Calculations on In2CdGa5Se6S2 (Cm) (middle pair) with r2SCAN+D3(BJ) yield a minimum Cd–Cd separation of 3.837 Å.
With r2SCAN meta-GGA, we obtain for Ag3CdBi8S15 (No. 1) (pair in the middle configuration) a minimum Cd–Cd separation of 4.666 Å.